DFT results

Task: estimate the r2SCAN+U result for Tl3MoF6 (C2/m, no. 12) (remark: the magnetic order is undecided).
Answer: total magnetic moment per atom 0.3 μ_B/atom

Task: estimate the HSE06+D3 result for Cu2Ge2HI3 (P3m1, no. 156).
Answer: total magnetic moment per atom 0.0 μ_B/atom

Q: What does r2SCAN+rVV10 give for DyAs (Fm-3m, no. 225) (remark: 4f moments left out)?
A: The total magnetic moment per atom is 0.0 μ_B/atom.

Task: estimate the r2SCAN result for Na3TaNb2O6 (P63/mmc).
Answer: total magnetic moment per atom 0.0 μ_B/atom

Q: What does r2SCAN give for PdPtF6 (R-3)?
A: The total magnetic moment per atom is 0.2 μ_B/atom.
When it is measured, the saturation moment per atom is 0.212 μB (LiSbF6 type, 4.2 K, magnetization vs 1/H).

Q: What does r2SCAN give for LiBO2 (P21/c, no. 14)?
A: The total magnetic moment per atom is 0.0 μ_B/atom.

Task: estimate the r2SCAN result for Zr4N3H (R3m).
Answer: total magnetic moment per atom 0.0 μ_B/atom

Q: What does r2SCAN give for K2BaSnSeS3 (Cc, no. 9)?
A: The total magnetic moment per atom is 0.0 μ_B/atom.

Task: estimate the r2SCAN result for Ca2Pd6Be (Fm-3m).
Answer: total magnetic moment per atom 0.0 μ_B/atom

Q: What does r2SCAN+U give for V2Mo2O11 (P1)?
A: The total magnetic moment per atom is 0.0 μ_B/atom.

Q: What does r2SCAN give for VS2 (I-42d, no. 122)?
A: The total magnetic moment per atom is 0.3 μ_B/atom.

Task: estimate the r2SCAN result for W4ReN3 (P3m1, no. 156).
Answer: total magnetic moment per atom 0.0 μ_B/atom

Q: What does r2SCAN give for ScNb2O (P4/nmm)?
A: The total magnetic moment per atom is 0.0 μ_B/atom.

Q: What does HSE06 give for CuGa4As3Se2 (I-4m2)?
A: The total magnetic moment per atom is 0.0 μ_B/atom.

Q: What does r2SCAN give for Y3SiSe2 (Immm, no. 71)?
A: The total magnetic moment per atom is 0.0 μ_B/atom.

Q: What does r2SCAN+rVV10 give for NaMgPdAgSb2 (Pmm2)?
A: The total magnetic moment per atom is 0.0 μ_B/atom.

Q: What does r2SCAN+rVV10 give for TlLaS2 (R-3m, no. 166)?
A: The total magnetic moment per atom is 0.0 μ_B/atom.

Task: estimate the r2SCAN result for Tl2Pb2Zr2TaNbO12 (Pm, no. 6).
Answer: total magnetic moment per atom 0.0 μ_B/atom

Task: estimate the r2SCAN+rVV10 result for In8SbAs7 (F-43m, no. 216).
Answer: total magnetic moment per atom 0.0 μ_B/atom

Q: What does r2SCAN give for YbFe3NiSb12 (R-3)?
A: The total magnetic moment per atom is 0.0 μ_B/atom.

Task: estimate the r2SCAN+rVV10 result for TaO2 (C2/m, no. 12).
Answer: total magnetic moment per atom 0.0 μ_B/atom

Q: What does r2SCAN give for FePt2Zn (P4/mmm, no. 123)?
A: The total magnetic moment per atom is 0.9 μ_B/atom.

Q: What does r2SCAN give for Sc3Ti4Ge2N10 (R-3m)?
A: The total magnetic moment per atom is 0.0 μ_B/atom.

Task: estimate the r2SCAN result for PdCrNbO6 (P-421m, no. 113) (remark: the magnetic order is undecided).
Answer: total magnetic moment per atom 0.0 μ_B/atom